At the r2SCAN level, Ta3HfN4 (space group #47) shows a crystal density of 14.86 g cm⁻³, an average nearest-neighbor distance of 2.212 Å, a cell parameter a of 3.112 Å, a lattice parameter b of 4.424 Å, a cell length c of 6.307 Å and a ⟨d_NN⟩ (Ta site, 6-fold coordination) of 2.214 Å.

At the HSE06 level, Zn7Se4S2Te (space group #8) shows a crystal density of 4.988 g cm⁻³, an average nearest-neighbor distance of 2.417 Å, a cell parameter a of 28.73 Å, a lattice parameter b of 4.023 Å, a cell length c of 5.672 Å and a lattice angle β of the conventional cell of 101.4 degrees.

At the r2SCAN level, Sc3B4 (space group #71) shows a crystal density of 3.533 g cm⁻³, an average nearest-neighbor distance of 2.109 Å, a cell parameter a of 3.164 Å, a lattice parameter b of 3.548 Å, a cell length c of 14.91 Å and an average first-shell bond length around the Sc site of 2.560 Å.

According to r2SCAN, Al4N2PAs (space group P-42m) has a crystal density of 3.301 g cm⁻³, an average nearest-neighbor distance of 2.076 Å, a cell parameter a of 4.964 Å, a cell length c of 4.937 Å and a ⟨d_NN⟩ (Al site, 4-fold coordination) of 2.159 Å.

According to r2SCAN, Ag6InSn (space group P-6m2) has a crystal density of 9.830 g cm⁻³, an average nearest-neighbor distance of 2.942 Å, a cell parameter a of 5.996 Å, a cell length c of 4.779 Å and a ⟨d_NN⟩ (Ag site, 12-fold coordination) of 2.971 Å.

At the r2SCAN level, BaSr (space group Pm-3m) shows a crystal density of 3.067 g cm⁻³, an average nearest-neighbor distance of 4.293 Å, a cell parameter a of 4.957 Å and a ⟨d_NN⟩ (Sr site, 8-fold coordination) of 4.293 Å.

According to r2SCAN, barium orthogermanate (Ba2GeO4) (space group #40) has a crystal density of 5.435 g cm⁻³, a cell parameter a of 8.203 Å, a lattice parameter b of 10.07 Å and a cell length c of 6.085 Å. Experiment gives Ba2GeO4 (orthorhombic, Pnma) a density of 5.71 g/cm³.

At the r2SCAN level, BaMgInSn2 (space group I-4m2) shows a crystal density of 5.624 g cm⁻³, an average nearest-neighbor distance of 3.126 Å, a cell parameter a of 4.782 Å, a cell length c of 13.27 Å and a ⟨d_NN⟩ (In site, 4-fold coordination) of 2.979 Å.

At the PBEsol level, IrRu2MnV2 (space group #139) (remark: not the ground state) shows a crystal density of 11.47 g cm⁻³, an average nearest-neighbor distance of 2.564 Å, a cell parameter a of 4.242 Å, a cell length c of 17.74 Å, a mean separation ⟨d⟩ between ruthenium and its 14 closest neighbors of 2.756 Å and a mean separation ⟨d⟩ between iridium and its 14 closest neighbors of 2.760 Å.

According to PBEsol, CaF2 (space group P42/mnm) has a crystal density of 2.744 g cm⁻³, an average nearest-neighbor distance of 2.244 Å, a cell parameter a of 5.159 Å, a cell length c of 3.550 Å and a ⟨d_NN⟩ (Ca site, 6-fold coordination) of 2.257 Å. In the lab, CaF2 (Fm-3m) shows a density of 3.18 g/cm³ (natural).

According to r2SCAN, Sn2Pt2Rh (space group #164) has a crystal density of 12.67 g cm⁻³, an average nearest-neighbor distance of 2.660 Å, a cell parameter a of 4.465 Å, a cell length c of 5.545 Å and a ⟨d_NN⟩ (Sn site, 8-fold coordination) of 2.819 Å.

According to r2SCAN, W2RuN3 (space group #155) has a crystal density of 13.96 g cm⁻³, an average nearest-neighbor distance of 2.149 Å, a cell parameter a of 4.942 Å, a cell length c of 17.23 Å and a ⟨d_NN⟩ (Ru site, 6-fold coordination) of 2.249 Å.

According to r2SCAN, Pt4HfYGe2 (space group #187) has a crystal density of 13.89 g cm⁻³, an average nearest-neighbor distance of 2.666 Å, a cell parameter a of 4.308 Å, a cell length c of 8.871 Å and a ⟨d_NN⟩ (Ge site, 6-fold coordination) of 2.601 Å.

At the r2SCAN level, L12 Mn3Ge (uniaxially strained by +2.4% along [001]) shows a crystal density of 7.211 g cm⁻³, an average nearest-neighbor distance of 2.656 Å, a distance from manganese to the closest atom in its first coordination shell of 2.656 Å, a maximum distance from Mn to its first-shell neighbors of 2.698 Å and an average Poisson strain of -0.699 %.

According to r2SCAN, CsLaTeSe (space group R3m) has a crystal density of 4.950 g cm⁻³, an average nearest-neighbor distance of 3.268 Å, a cell parameter a of 4.601 Å, a cell length c of 26.26 Å and a ⟨d_NN⟩ (La site, 6-fold coordination) of 3.155 Å.

According to r2SCAN, CaBa3 (space group #65) has a crystal density of 3.183 g cm⁻³, an average nearest-neighbor distance of 4.135 Å, a cell parameter a of 5.144 Å, a lattice parameter b of 6.770 Å, a cell length c of 13.54 Å and a ⟨d_NN⟩ (Ca site, 8-fold coordination) of 4.174 Å.